GGA-PBEsol predicts that the band of the C-H stretch of CH bonded to two C and Hf (5 modes per cell) at the reacting site after the step Si-H* + HfCp(NMe2)3 → Si-Hf(C5H5)(NMe2)2* + HNMe2 on Si(100)-(2×1), with one H on each dimer atom (1.2 nm² cell) (remark: not checked against measurements; the product may have lower forms; rough, from few k-points) has an IR intensity per cell summed over both in-plane directions of 14 km/mol.

r2SCAN+rVV10 gives the band of the torsion of OH bonded to Si (one mode per cell) at the reacting site after the step O-H* + Si(nPr)(OMe)3 → O-Si(nPr)(OMe)2* + MeOH on SiO₂ (amorphous, surface OH: 4.1 nm⁻²) (A_cell = 1.5 nm²) (remark: not checked against measurements; one small patch, and a learned potential made the glass; the product may have lower forms; less sure, as it couples to atoms that were held) an I_IR per cell (E ⊥ surface) of 0.0 km/mol.